DFT results

r2SCAN, with independent particles gives Al2MnSi in P42/mnm, no. 136 (gap: own, wavelength: 365, period: 100, width: 30, height: 150) an index of refraction of the film at 365 nm of 3.95 and a 365 nm k value of the film of 2.27. DFT (r2SCAN) gives AlInZn3O6 in R3m, no. 160 an average volume per atom of 11.4 A^3/atom. DFT (r2SCAN) gives Cu2RuY3 in P4/mmm, no. 123 a total magnetic moment per atom of 0.00 μB per atom. r2SCAN+U predicts that CuNiGeO4 in Imma has a formation enthalpy of -1.39 eV atom⁻¹. DFT (r2SCAN) gives Bi2Fe in I4/mcm, no. 140 a mass density of 10.98 g/cm³, an E_hull (compound itself excluded from the hull) of 360 meV per atom, an E_coh per atom of 2.72 eV atom⁻¹ and a DOS(EF) of 0.51 per eV per atom. hybrid DFT (HSE06) gives In2F3 in C2/m, no. 12 a calculated Eg of 1.57 eV. DFT (r2SCAN) gives Ta2MgSr3O9 in P-3m1, no. 164 a shear modulus G of 95 GPa and a Young's modulus of 236 GPa. r2SCAN+U+rVV10 gives FeBa2O3Br in P4/nmm, no. 129 a formation enthalpy of -2.52 eV atom⁻¹. phonons alone in r2SCAN, at 300 K predicts that Ir2DySi2 in P4/nmm, no. 129 has a r2SCAN electron mean free path at 300 K of 4.0 nm. DFT (r2SCAN) predicts that RhScSi2 in Pnma, no. 62 has a formation enthalpy of -0.95 eV atom⁻¹. hybrid DFT (HSE06) gives Ni2V2O7 in P21/c (remark: without scattering by spins) a BTE-calculated a-axis lattice thermal conductivity κL at T = 300 K at the HSE06 level of 6.15 W m-1 K-1, a b-axis lattice thermal conductivity at 300 K (HSE06, phonon BTE) of 7.55 W m-1 K-1, a c-axis κl at T = 300 K obtained by solving the BTE at the HSE06 level of 6.65 W m-1 K-1, an isotopically pure mean κL at 300 K (HSE06, BTE) of 6.88 W m-1 K-1 and a κL along the highest-κL direction (BTE, HSE06, 300 K) of 7.55 W m-1 K-1. r2SCAN+rVV10 predicts that Pb3BaTe4 in R-3m, no. 166 has a shear modulus G of 24 GPa and a Young's modulus of 59 GPa. DFT (r2SCAN) gives Hf15SiO32 in P1 a static relative permittivity of 17.5. r2SCAN, with independent particles gives Pd3MnTi4 in P4/mmm, no. 123 a 365 nm k value of the film of 2.80 and an index of refraction of the film at 365 nm of 2.88. DFT (r2SCAN) gives YCu4Si2 in Cmmm an average volume per atom of 14.4 A^3/atom. DFT (r2SCAN) predicts that Pd5Fe3 in Cmmm, no. 65 has a shear modulus G of 66 GPa and a Young's modulus of 177 GPa. DFT (PBEsol) gives BeCdS2 in Pna21, no. 33 a total magnetic moment per atom of 0.00 μB per atom. DFT (r2SCAN) gives Al2GaNa4Ge3O12Br in Cc, no. 9 a total magnetic moment per atom of 0.00 μB per atom. DFT (r2SCAN) predicts that Hf2NbTc3 in P4/mmm has a formation enthalpy of -0.51 eV atom⁻¹. DFT (r2SCAN) gives Ti4SiN3 in P63/mmc, no. 194 an electrical resistivity of a square nanowire 8 nm wide at 300 K (r2SCAN, with any SOC correction) of 47.7 μΩ cm, an electron Drude lifetime τD at T = 300 K from r2SCAN, with spin–orbit correction if any of 7.1 fs, a Ziman resistivity ρe-ph at T = 77 K (r²SCAN plus SOC correction, if any) of 2.96 μΩ cm, a plasma frequency (r2SCAN, with any SOC correction) of 4.33 eV, a temperature coefficient of the phonon-limited resistivity at 300 K (r2SCAN, with any spin-orbit correction) of 0.439 % per K and a resistivity anisotropy ρ_max/ρ_min (r2SCAN, with any spin-orbit correction) of 1.11. r2SCAN+rVV10 gives bcc Fe a mass density of 7.96 g/cm³, an E_hull (compound itself excluded from the hull) of 0 meV per atom, an E_coh per atom of 4.92 eV atom⁻¹ and a DOS(EF) of 0.72 per eV per atom. Experimentally, it has a density of 7.874 g/cm³ (bcc, 293 K) and a cohesive energy of 4.28 eV per atom (bcc, extrapolated to 0 K). DFT (r2SCAN) predicts that a (01-11)-oriented surface of 10H-SiC in P3m1, no. 156 (remark: may be polar) has a surface formation energy of 3.38 J m⁻². Experimentally, SiC (phase not stated) has a mean surface energy of 2.8 J/m² (ceramic). Boltzmann equation in r2SCAN+rVV10 predicts that GaSc2S in Cmcm, no. 63 has a ratio of coherence conductivity κc to total lattice thermal conductivity κL at 300 K (BTE with the r2SCAN functional) of 1.30 % and a mean relative phonon linewidth at 300 K (BTE, r2SCAN) of 0.79 %. perturbation theory (r2SCAN) gives Sb2Te3 in Pnma, no. 62 (temperature: 600, bands: hse06, carriers: electrons, doping: 19) an ion-clamped dielectric constant passed to AMSET of 24.7. DFT (r2SCAN) predicts that a (10-10)-oriented surface of InVNbC in P63mc, no. 186 has a work function of 4.02 eV. DFT (r2SCAN) gives VScP in Pnma, no. 62 a shear modulus G of 103 GPa and a Young's modulus of 246 GPa. DFT (r2SCAN) predicts that VY3O6 in R-3, no. 148 has a calculated Kane energy EP of the lowest direct interband transition of 0.00 eV. r2SCAN+U gives FeB2O4 in P-1, no. 2 an average volume per atom of 8.1 A^3/atom. HSE06+D3 gives Cu2GeTeSe2 in Cmc21 a formation enthalpy of -0.23 eV atom⁻¹. DFT (r2SCAN) predicts that Y6OsO12 in R-3 has a formation enthalpy of -3.34 eV atom⁻¹. DFT (r2SCAN) predicts that spinel Hf3N4 has a lattice contribution to the thermal conductivity along a at 300 K (Boltzmann transport, r2SCAN functional) of 12.19 W m-1 K-1, a κph(300 K) parallel to b from the Peierls–Boltzmann equation at the r²SCAN level of 12.19 W m-1 K-1, a c-axis lattice thermal conductivity at 300 K from the Boltzmann transport equation with r2SCAN of 12.19 W m-1 K-1, a mean free path above which phonons carry half of the heat at 300 K (Boltzmann transport, r²SCAN) of 80.5 nm, a Tr(κL)/3 of the isotopically pure material at 300 K (BTE, r2SCAN functional) of 12.29 W m-1 K-1 and a four-phonon (4ph) share of scattering among the phonons responsible for heat transport at 300 K from the Peierls–Boltzmann equation in r2SCAN of 5.8 %. DFT (r2SCAN) predicts that MnSnO4 in I41md has a formation enthalpy of -1.87 eV atom⁻¹.